Calculations on an isolated Al2O3(-201) slab of 6 cation layers built from the θ phase (C2/m) (indexed on a 11.8 × 2.9 × 5.6 Å cell, 2×1 cell, with 2 HF taken up on each face per 41 Å² cell) with r²SCAN+rVV10 (remark: not checked against measurements) yield a mean bond length of OH bound to 2 cations (at the surface) of 1.92 Å, a mean Bader charge of OH bound to 2 cations (at the surface) of -0.84 e, a mean bond length of OH bound to 3 cations (at the surface) of 1.97 Å and a mean Bader charge of OH bound to 3 cations (at the surface) of -0.85 e. With r²SCAN+rVV10, we obtain for a slab model of the orthorhombic Pbcn ZrO2 (010) surface (free-standing, 6 cation layers) (indexed on a 5.0 × 5.6 × 5.2 Å cell, with 1 H2O taken up on each face per 26 Å² cell) (remark: not checked against measurements; the Pbcn crystal isn't quite a minimum; it may have no barrier to the lower form; only metastable) a mean bond length of OH bound to 2 cations (at the surface) of 2.15 Å and a mean Bader charge of OH bound to 2 cations (at the surface) of -0.68 e. With r²SCAN+rVV10, we obtain for a slab model of the orthorhombic Pca21 Hf0.5Zr0.5O2 (111) surface (free-standing, 10 cation layers) (polar axis c, Hf and Zr in alternate planes, with 1 × (OH⁻ added on the positive face and H⁺ added on the negative face) per 45 Å² cell) (remark: not checked against measurements) a mean bond length of OH bound to 2 cations (at the polarization's negative face) of 2.20 Å and a mean Bader charge of OH bound to 2 cations (at the polarization's negative face) of -0.71 e.